DFT results

When gaseous Y(acnac)3 (acnac: 4-methylamino-3-penten-2-onato) is calculated with PBE0-D3(BJ), the d_min(Y-N), central atom to ligand is 2.389 Å, the longest center-to-ligand Y-N distance is 2.410 Å, the d_min(Y-O), central atom to ligand is 2.192 Å, the longest center-to-ligand Y-O distance is 2.220 Å, the q(Y) of the central atom, IAO is 1.36 e and the central-atom Y charge from Bader charge analysis is 2.28 e.
We ran PBE0-D3(BJ) on gaseous Y(Me-amd)3 (Me-amd: N,N'-dimethylacetamidinato) and found that its d_min(Y-N), central atom to ligand is 2.348 Å, its longest center-to-ligand Y-N distance is 2.352 Å, its q(Y) of the central atom, IAO is 1.34 e and its central-atom Y charge from Bader charge analysis is 2.23 e.